Simulation summary

1. monoclinic CaLa2RuO6 in P21/c: DFT (r2SCAN) largest local spin magnetic moment μ_spin 1.308 μB
2. (100) monoclinic TlCu3Se2 surface in C2/m, 13.8 Å slab: hybrid DFT (HSE06) calculated min. direct gap 1.028 eV
3. orthorhombic Ti6V6MnCu2 in Fmmm: r2SCAN+rVV10 D(E) averaged from about 0.4 eV below to about 0.4 eV above E_F 1.154 states/eV per atom
4. (110) tetragonal ordered Sr0.8Ca0.2O surface in I4/m, 16.9 Å slab: HISS VBM depth below vacuum 4.67 eV
5. (110) tetragonal ordered FeGa0.2Al0.8 surface in P4/mmm, 8.1 Å slab: MACE-MPA-0 (machine-learned potential) surface energy γ 1.58 J/m2
6. CuGa5Te8 in C2, Se substituting for Te (site 1 of 4), 1 in 24: DFT (r2SCAN) ΔE_sub -0.33 eV
7. monoclinic TiGa2F8 in C2/m: PET-MAD-S 1.6 (machine-learned potential) enthalpy of formation -3.04 eV/atom
8. Cu15In4 in P4/mmm, Pb substituting for In (site 1 of 2), 12.5% Pb: r2SCAN+rVV10 (remark: doubtful) D(E) averaged from about 0.4 eV below to about 0.4 eV above E_F 0.324 states/eV per atom
9. monoclinic La2NiZnO6 in C2/m, point defect H_i⁰, 40-atom supercell: PBEsol+DMFT max. long-lived d moment (PM state) 0.867 μB, instantaneous d-shell moment (maximum over sites) 1.327 μB
10. (010) orthorhombic Y2PtSi surface in Amm2, 7.9 Å slab: rev-vdW-DF2 (remark: doubtful: it includes the strain energy of another functional's geometry) surface energy γ 1.53 J/m2
11. orthorhombic NbCo in Pnma: DFT (r2SCAN) a 5.651 Å, b 3.980 Å, c-axis length 5.024 Å, density ρ 8.925 g/cm³, average distance from each atom to its closest neighbor 2.516 Å, average bond length from Co to its 11 closest atoms 2.651 Å
12. VRuNiGa in I-4m2: DFT-PBEsol lowest zone-center optical phonon frequency (negative if imaginary) 151.0 1/cm